Formula; Case; Method; Remark; Fraction of electrons reflected into another band
fcc Rh(111) slab with a clean, flat surface; primitive surface mesh; r²SCAN; not checked against measurements; 0.29